La2RuAgGa (P21/m); DFT (r2SCAN); average La Bader charge 1.26 e; average Ru Bader charge -1.29 e; average Ag Bader charge -1.02 e; average Ga Bader charge -0.20 e
Mg17GaAl11 (Cm); DFT (r2SCAN); average Mg Bader charge 1.36 e; average Ga Bader charge -2.25 e; average Al Bader charge -1.91 e
NaO7P2Yb (#14); DFT (r2SCAN); average Na Bader charge 0.91 e; average Yb Bader charge 2.30 e; average P Bader charge 3.89 e; average O Bader charge -1.57 e
CoF6Fr2Tl (#71); r2SCAN+U; average Fr Bader charge 0.94 e; average Tl Bader charge 0.89 e; average Co Bader charge 1.97 e; average F Bader charge -0.79 e
Cr8Nb3Si8 (#62); DFT (r2SCAN); average Nb Bader charge 0.94 e; average Cr Bader charge 0.51 e; average Si Bader charge -0.86 e
Ca8Pd2Rh (#8); DFT (r2SCAN); average Ca Bader charge 1.09 e; average Rh Bader charge -3.06 e; average Pd Bader charge -2.82 e
RbOsH2Cl8 (P-1); r2SCAN+rVV10; average Rb Bader charge 0.89 e; average Os Bader charge 1.72 e; average H Bader charge 0.36 e; average Cl Bader charge -0.42 e
CaCuIn (Pnma); DFT (r2SCAN); average Ca Bader charge 1.35 e; average Cu Bader charge -0.84 e; average In Bader charge -0.52 e
AgBr5K2Tl (#36); r2SCAN+rVV10; average K Bader charge 0.85 e; average Tl Bader charge 0.85 e; average Ag Bader charge 0.48 e; average Br Bader charge -0.61 e
BNi6Zn2 (#225); DFT (r2SCAN); average Ni Bader charge -0.10 e; average Zn Bader charge 0.39 e; average B Bader charge -0.19 e
AuNaSnTe2 (#13); r2SCAN+rVV10; average Na Bader charge 0.85 e; average Au Bader charge -0.46 e; average Sn Bader charge 0.80 e; average Te Bader charge -0.59 e
Mg2PdPt2Sc2Zn (#115); DFT (r2SCAN); average Sc Bader charge 1.62 e; average Mg Bader charge 1.59 e; average Pd Bader charge -1.24 e; average Pt Bader charge -2.22 e; average Zn Bader charge -0.74 e